First-principles data

| Formula | Case | Method | Atomic spin population (Voronoi partitioning) [electrons] | Spin-up minus spin-down s occupation in the atom's PAW sphere [electrons] | l = 1 component of the spin population in the atom's PAW sphere [electrons] | Integrated d spin density inside the atomic PAW sphere [electrons] |
|---|---|---|---|---|---|---|
| m-hafnium dioxide | Nb atom occupying a Hf lattice site complexed with a S atom occupying an O lattice site, charge 0, spin 1/2, on the O site with 3 Hf at a mean 2.08 Å, about C1 symmetry, nucleus: Hf with 6 O at 2.04 to 2.34 Å and 1 S at 2.38 Å, 4.41 Å from the atom with the most spin | HSE06 | 0.009 | 0.001 | 0.001 | 0.006 |